## SrCa [P-3m1]
r²SCAN+rVV10 results
formation energy from the elements: 0.01 eV per atom